First-principles data

| compound | space group | system | method | remark | average electron effective mass [m0] |
|---|---|---|---|---|---|
| 2H-YCuO2 | P63/mmc | -2.4% biaxial strain in the (10-10) plane | MVS | - | 0.75 |
| KMg4As3 | R-3m | - | PBEsol | - | 0.12 |
| Zn₅CdS₅Se | No. 156 | - | HSE06 | - | 0.19 |
| ZnPbTe₂ | No. 160 | +1% biaxial strain in the (0001) plane | SG4 | - | 0.20 |
| C4H4Cl2HgN2 | C2/c | - | rVV10 | - | 2.40 |
| InRbI₄O₁₂ | No. 5 | +1% biaxial strain in the (001) plane, other dimensions held | r2SCAN | - | 1.62 |
| Al₄GaAsSb₄ | No. 44 | - | PBEsol | - | 0.08 |
| Al₂CuPSe₂ | No. 119 | - | TASK | - | 0.54 |
| C₁₄H₁₄N₄O₄ | No. 2 | at 4 GPa | LDA | - | 2.34 |
| K3SF | Pm-3m | - | SCAN | - | 0.35 |
| VYSrBaO₆ | No. 82 | - | PBEsol | doubtful | 1.07 |
| Mg₃BN₃ | No. 123 | - | GLLB-SC | - | 0.35 |
| NaSb3O4Br2 | Amm2 | - | PBEsol | - | 0.57 |
| monoclinic ZrO₂ | - | +1.5% shear strain between [010] and [100] | LAK | doubtful: the k-points may have missed a band edge, or a crossing of bands | 1.92 |
| chalcopyrite AgGaS2 | I-42d | +1.6% biaxial strain in the (100) plane | r2SCAN | - | 0.17 |
| Zn₃P₂O₈ | No. 2 | -2.25% uniaxial strain along [010] | HSE06 | - | 0.44 |